Task: estimate the r²SCAN+SOC result for Ag_{Pt} (next to 12 Pt) in MgPt7 (Fm-3m, No. 225) (1/28 substitution) (remark: doubtful: it includes the strain energy of another functional's geometry).
Answer: substitution energy 0.6 eV

Q: What does r²SCAN give for a slab cut parallel to the (100) plane of HfGe2 (approx. thickness 8 Å, Si instead of the outermost Ge)?
A: The density of states within about 0.2 eV of the Fermi level is 0.625 states/eV per atom.

Q: What does Stillinger-Weber (force field) give for Hg2Zn3S4Se (Cm, No. 8) (remark: without LO-TO splitting)?
A: The highest zone-center phonon is 444 cm-1.

Task: estimate the LDA result for the pyrite-type GeN2(0 0 1) surface (Pa-3, No. 205) (4.7 Å thick layer).
Answer: electron affinity 4.2 eV

Q: What does r²SCAN+rVV10 give for neutral Nb_{i} in YNbO4 (P2/c, No. 13) (24 atoms/cell)?
A: The net spin moment of the cell is 1 μB and the largest spin moment on one atom is 0.231 μB.

Task: estimate the r²SCAN result for the (11-20) surface of AuBi2Te (R-3m) (6.3 Å film).
Answer: density of states within about 0.2 eV of the Fermi level 0.464 states/eV per atom

Q: What does N12 give for YTaN2 (R-3m, No. 166) (remark: doubtful: it includes the strain energy of another functional's geometry)?
A: The formation energy is -1.3 eV/atom.

Q: What does r²SCAN+SOC give for the (100) surface of PdAg8 (I4/mmm) (8.6 Å film)?
A: The work function is 4.1 eV.